Computed values

[PBEsol+DMFT] IrRuSc₂ in Fm3̄m: maximum long-time d-shell magnetic moment in the paramagnetic phase = 0.016 μB, highest instantaneous on-site magnetic moment of the d electrons = 1.417 μB, mass enhancement m*/m = 1.038
[PBEsol on HSE06 bands+SOC] Zn3SSe2 in I-4m2, +0.8% biaxial strain in the (001) plane: isotropic average of the electron mobility at T = 300 K = 594.0 cm² V⁻¹ s⁻¹, mean mobility of electrons parallel to the strained plane at T = 300 K = 595.8 cm² V⁻¹ s⁻¹, electron mobility perpendicular to the strained plane at 300 K = 590.3 cm² V⁻¹ s⁻¹, hole mobility at 300 K averaged over x, y and z = 58.69 cm² V⁻¹ s⁻¹, mean mobility of holes parallel to the strained plane at 300 K = 60.09 cm² V⁻¹ s⁻¹, component of the hole mobility tensor normal to the strained plane at 300 K = 55.88 cm² V⁻¹ s⁻¹
[SevenNet-l3i5 (machine-learned potential)] AlZn₃ in Pm3̄m: E_form = 0.0 eV/atom
[SevenNet-0 (machine-learned potential)] ZnMg₃Cd₂S₆ in Cm: E_form = -1.0 eV/atom